Calculated properties

aqueous conversion of [La(OH)(H2O)7]²⁺ (dodecahedral, singlet) to [La(OH)(H2O)6]²⁺ (pentagonal bipyramidal, singlet), liquid water as the balancing species
functional: r2SCAN-D4/SMD//B3LYP-D4 with no outer waters
remark: not checked against measurements
ΔG°(25 °C): 6.1 kJ mol⁻¹

electron-impact ion-pair formation of Hf⁺ and O⁻ from gas-phase HfO
functional: r2SCAN-D4//ωB97X-D3(BJ)
remark: not checked against measurements; includes a large, rough spin-orbit shift; an atom's spin-orbit lowering may be too small
thermodynamic energy threshold E_thr at 0 K: 13.29 eV